| compound | symmetry | method | remark | elastic Debye temperature [K] |
|---|---|---|---|---|
| MgBa2S2I2 | I4/mmm | DFT (PBEsol) | - | 214.3 |
| potassium manganese chloride | P2_1/m | DFT (PBEsol) | not the ground state | 164.4 |
| ordered Mg0.5Hg0.5Te | Pmn2_1 | DFT (PBEsol) | - | 151.8 |
| ZnZr2N | Cmcm | DFT (PBEsol) | - | 464.9 |
| Cu4Au2Pt3 | C2/m | DFT (PBEsol) | - | 262.7 |
| Au4CoRu4 | I4/mmm | MACE-MPA-0 (machine-learned potential) | - | 280.6 |
| Sn2Ba2S3O3 | Fmmm | SevenNet-l3i5 (machine-learned potential) | - | 343.0 |
| BaGeTe3 | P-1 | PET-OMAD-S (machine-learned potential) | - | 107.8 |